Relaxed structures from a DFT study of the aqueous cleavage of the Si-N bond of SiF3-NHSiH3 (a cluster model of silicon nitride) by H3PO4; 4 further explicit waters

They can include metastable forms and fragments. Learned potentials proposed many of the starting structures.

The reactants' complex (3 F, 15 H, 1 N, 8 O, 1 P and 2 Si atoms, singlet), relaxed in B3LYP-D4 in a continuum of water:
30
pbc="F F F"
F -1.966 -0.891 1.651
Si -0.795 -1.19 2.69
F -1.532 -1.543 4.064
F -0.12 0.225 2.99
N 0.214 -2.445 2.273
Si 0.82 -3.779 3.221
O 0.418 -0.128 0.185
P 0.582 -1.106 -1.039
O -0.821 -1.232 -1.745
O 1.057 -2.422 -0.554
O 1.586 -0.463 -2.056
O 0.806 1.709 -3.178
O -1.829 1.086 -2.427
O -0.83 2.138 -0.129
O 1.109 3.7 -1.234
H 0.542 -2.451 1.291
H 0.596 -3.474 4.651
H 0.131 -5.048 2.875
H 2.268 -3.941 2.95
H -0.069 0.751 0.054
H -1.258 -0.372 -2.047
H 0.923 4.619 -1.488
H 0.978 2.449 -2.552
H 1.294 0.418 -2.506
H -2.754 1.187 -2.698
H -0.166 1.589 -3.146
H -1.252 2.494 0.667
H -1.718 1.576 -1.577
H -0.167 2.809 -0.428
H 1.955 3.734 -0.758

The products' complex (3 F, 15 H, 1 N, 8 O, 1 P and 2 Si atoms, singlet), relaxed in B3LYP-D4 in a continuum of water:
30
pbc="F F F"
F 3.674 -0.889 2.458
Si 2.141 -0.87 1.902
F 1.986 0.727 2.458
F 2.347 -2.485 1.371
N -1.34 1.047 -2.136
Si -2.503 -0.317 -2.51
O 2.219 -2.152 -1.401
P 1.234 -0.966 -0.973
O -0.125 -1.54 -0.615
O 1.241 0.045 -2.073
O 1.874 -0.334 0.333
O 0.824 -1.3 2.839
O -1.518 1.788 0.613
O 0.919 2.792 1.02
O -1.361 -0.677 1.328
H -1.428 1.835 -2.789
H -1.771 -1.282 -3.347
H -3.618 0.314 -3.245
H -2.944 -0.869 -1.22
H 0.662 -2.256 2.875
H 1.37 2.064 1.497
H -1.484 1.428 -1.172
H -2.2 2.367 0.988
H 1.38 2.855 0.169
H -0.637 2.229 0.785
H -0.334 0.726 -2.172
H -1.465 0.324 1.144
H 2.418 -2.744 -0.649
H -0.703 -0.789 2.065
H -0.856 -1.072 0.458

An intermediate (3 F, 15 H, 1 N, 8 O, 1 P and 2 Si atoms, singlet), relaxed in B3LYP-D4 in a continuum of water:
30
pbc="F F F"
F -1.964 1.259 1.413
Si -0.841 0.258 0.686
F -1.894 -1.071 0.743
F -0.158 -0.154 2.183
N -1.602 0.735 -1.033
Si -0.775 0.197 -2.557
O 1.081 -3 -0.835
P 1.473 -1.734 0.001
O 0.365 -0.673 -0.192
O 1.399 -2.195 1.522
O 2.823 -1.256 -0.394
O 2.734 1.471 -0.172
O 0.158 3.607 2.304
O -1.44 -3.518 -0.459
O 0.255 1.701 0.526
H -2.571 0.39 -1.04
H -1.569 0.791 -3.658
H -0.835 -1.271 -2.629
H 0.59 0.748 -2.569
H -1.701 1.758 -1.051
H 1.23 1.593 0.245
H 0.908 -1.551 2.08
H 2.878 1.88 -1.039
H 2.879 0.502 -0.311
H 0.285 3.255 3.2
H -0.704 4.054 2.335
H -1.596 -4.228 0.184
H -1.706 -2.693 -0.001
H 0.112 -3.284 -0.704
H 0.187 2.43 1.221

An intermediate (3 F, 15 H, 1 N, 8 O, 1 P and 2 Si atoms, singlet), relaxed in B3LYP-D4 in a continuum of water:
30
pbc="F F F"
F -0.725 2.202 2.09
Si -0.152 0.87 1.229
F -1.392 -0.116 1.879
F 0.883 0.429 2.507
N -1.441 1.31 -0.195
Si -0.919 2.44 -1.504
O 2.287 -2.134 -0.003
P 1.435 -1.019 -0.708
O 0.34 -0.538 0.256
O 2.389 0.204 -0.975
O 0.87 -1.593 -1.975
O -2.504 -2.035 0.289
O 2.92 -1.365 2.395
O -1.601 -1.87 -2.065
O 1.062 1.833 0.42
H -1.759 0.43 -0.618
H 0.173 1.808 -2.263
H -0.564 3.738 -0.906
H -2.101 2.606 -2.385
H -2.278 1.687 0.266
H -2.336 -2.918 0.653
H 2.032 1.013 -0.457
H -2.072 -1.405 0.909
H -0.549 -1.737 -2.042
H 3.765 -0.89 2.438
H 2.229 -0.677 2.518
H -2.001 -1.094 -2.497
H -1.964 -1.92 -1.084
H 2.608 -1.872 0.927
H 1.364 2.614 0.902

An intermediate (3 F, 15 H, 1 N, 8 O, 1 P and 2 Si atoms, singlet), relaxed in B3LYP-D4 in a continuum of water:
30
pbc="F F F"
F -1.712 0.538 -2.011
Si -1.412 0.566 -0.337
F -2.165 -0.951 -0.161
F -2.855 1.37 -0.026
N -1.083 0.489 1.596
Si -0.075 1.784 2.353
O 1.758 1.45 -1.253
P 1.555 -0.084 -1.06
O 1.81 -0.797 -2.417
O 2.592 -0.654 -0.081
O 0.14 -0.328 -0.548
O -0.512 2.068 -0.42
O -0.065 -0.21 -4.066
O 1.623 -1.803 1.89
O -0.622 -2.977 0.97
H -0.674 -0.426 1.819
H -0.772 3.074 2.212
H 1.264 1.756 1.742
H 0.025 1.425 3.788
H 0.882 1.926 -0.96
H 2.205 -2.497 2.237
H -0.739 0.097 -3.421
H -1.177 -3.385 1.652
H -1.029 2.846 -0.674
H 0.131 0.563 -4.62
H -2.005 0.47 2.05
H 0.792 -2.265 1.584
H 2.201 -1.161 0.781
H -1.201 -2.323 0.528
H 1.118 -0.562 -3.145

An intermediate (3 F, 15 H, 1 N, 8 O, 1 P and 2 Si atoms, singlet), relaxed in B3LYP-D4 in a continuum of water:
30
pbc="F F F"
F 0.861 1.282 -3.323
Si 0.269 0.789 -1.827
F 0.523 2.3 -1.225
F 1.585 -0.179 -1.616
N -1.209 0.233 -2.471
Si -2.552 -0.511 -1.662
O -0.784 -0.597 2.112
P -0.296 0.619 1.297
O 1.11 1.087 1.755
O -1.285 1.756 1.649
O -0.309 0.262 -0.185
O 2.014 -2.364 0.033
O -0.964 3.987 0.46
O -0.381 -2.879 1.176
O 2.927 -0.656 1.949
H -1.307 0.333 -3.48
H -2.207 -1.806 -1.023
H -3.568 -0.777 -2.714
H -3.17 0.359 -0.633
H -0.628 -1.559 1.708
H 1.86 0.366 1.834
H -1.145 2.678 1.207
H 1.879 -1.698 -0.67
H 2.569 -3.058 -0.357
H -0.394 3.704 -0.28
H -0.433 4.625 0.963
H -1.039 -3.058 0.485
H 0.487 -2.795 0.702
H 2.68 -1.372 1.311
H 2.909 -1.069 2.827

An intermediate (3 F, 15 H, 1 N, 8 O, 1 P and 2 Si atoms, singlet), relaxed in B3LYP-D4 in a continuum of water:
30
pbc="F F F"
F 2.748 -0.016 1.499
Si 1.537 0.773 0.745
F 1.77 2.113 1.704
F 1.845 1.636 -0.6
N 1.331 -0.771 -0.378
Si 2.781 -1.484 -1.182
O -2.441 0.416 1.727
P -1.185 1.293 2.022
O -1.371 2.687 1.311
O -0.034 0.546 1.236
O -0.929 1.491 3.463
O -1.382 2.635 -1.333
O -2.237 -1.394 -0.016
O -0.126 -2.796 1.126
O -0.942 -0.019 -1.999
H 0.877 -1.514 0.191
H 3.376 -2.444 -0.232
H 2.316 -2.166 -2.408
H 3.718 -0.392 -1.507
H -2.363 -0.322 0.99
H -1.427 2.67 0.307
H -1.534 -1.976 0.355
H -2.18 3.021 -1.731
H -0.648 3.188 -1.65
H -1.818 -0.957 -0.798
H 0.607 -0.528 -1.085
H -0.108 -2.714 2.093
H 0.018 -3.738 0.948
H -1.077 -0.177 -2.945
H -1.121 0.939 -1.852

The products' complex (3 F, 15 H, 1 N, 8 O, 1 P and 2 Si atoms, singlet), relaxed in B3LYP-D4 in a continuum of water:
30
pbc="F F F"
F 0.818 -1.224 2.985
Si 2.08 -1.011 1.962
F 1.941 -2.65 1.481
F 2.175 0.615 2.43
N -1.393 1.189 -2.146
Si -2.74 0.035 -2.582
O 2.002 -2.375 -1.285
P 1.069 -1.157 -0.891
O -0.312 -1.781 -0.529
O 1.03 -0.191 -2.016
O 1.647 -0.498 0.406
O 3.651 -1.223 2.429
O -1.519 1.901 0.558
O 0.972 2.727 1.161
O -1.643 -0.692 1.316
H -1.333 1.991 -2.787
H -2.232 -0.789 -3.695
H -3.881 0.88 -2.981
H -3.017 -0.748 -1.368
H 3.989 -2.122 2.307
H 1.428 1.97 1.582
H -1.504 1.572 -1.173
H -2.159 2.541 0.903
H 1.472 2.898 0.348
H -0.617 2.25 0.799
H -0.452 0.717 -2.156
H -1.637 0.281 1.119
H 2.162 -2.979 -0.533
H -1.123 -0.797 2.13
H -0.872 -1.33 0.226
